* AgCuIn₂Te₄ (I4̄), at p = 3 GPa: hybrid DFT (HSE06) volume strain ε_V -5.821 %
* ordered SnS₁.₇₅Se₀.₂₅ (R3m), at p = 4.5 GPa: DFT (r2SCAN) volume strain ε_V -8.185 %